| Formula | Symmetry | Case | Functional | Remark | Result |
|---|---|---|---|---|---|
| ordered Mg$_{0.8}$Zn$_{0.2}$Rh | P4/mmm, no. 123 | (110) face, d$_{slab}$ = 8.7 Å | MS-PBEl | - | density of states within about 0.2 eV of the Fermi level 0.617 states/eV per atom |
| Ge3Si5 | P2/m | Sb substituting for Si (site 3 of 5), 1 in 20 | r2SCAN meta-GGA | - | lattice constant a 6.812 Å; lattice constant b 3.922 Å; lattice constant c 13.00 Å; mean distance from the doped site to its 4 nearest neighbours 2.595 Å; change in volume per atom 1.691 % |
| ordered GaSe$_{0.5}$S$_{0.5}$ | R3m, no. 160 | 2D sheet, 2-layer | PBE0@PBE | doubtful | electron affinity 3.01 eV |
| Co$_4$FeGe | - | (100)-oriented film, thickness: approx. 15 Å, indexing: ordered cell, substitution: Ir for outermost Co | DFT (PBEsol) | - | density of states within about 0.2 eV of the Fermi level 1.191 states/eV per atom; spin polarisation near the Fermi level -38.14 %; largest spin moment on one atom 2.312 μB |
| MoN$_2$Na$_4$O$_2$ | P$\bar{1}$, no. 2 | - | HSE06 hybrid DFT | - | formation energy -1.13 eV per atom |
| Ca$_2$RhZn$_3$ | R$\bar{3}$m, no. 166 | neutral Rh$_\text{Ca}$, 24-atom host supercell | LAK | - | density of states within about 0.4 eV of the Fermi level 0.473 states/eV per atom |
| Bi3AsTe3 | P21/m | - | PET-OMAD-S (machine-learned potential) | - | bulk modulus 30 GPa |
| Mo$_2$NbSe$_6$ | Cm, no. 8 | 2D sheet, 2-layer | rVV10 | - | cleavage energy 0.53 J/m² |
| Ga3P2As | P63mc | Cd substituting for Ga (next to 1 As and 3 P), 1 in 24 | DFT (PBEsol) | doubtful | net spin moment of the cell 0.487 μB; largest spin moment on one atom 0.036 μB |
| AsGaRa | P3m1, no. 156 | - | HSE06 hybrid DFT | - | calculated widest gap near the Fermi level 0.366 eV; calculated gap between filled and empty levels 0.366 eV |
| Sr$_5$Zn$_6$ | Cmmm, no. 65 | neutral V$_\text{Zn}$ (site 1 of 3), 33-atom host supercell | MS1 | - | density of states within about 0.4 eV of the Fermi level 0.806 states/eV per atom |
| cubic F$_3$Sc | - | Cl$_\text{F}$, substituted fraction x = 1/24 | HSE06 hybrid DFT | - | substitution energy 3.12 eV |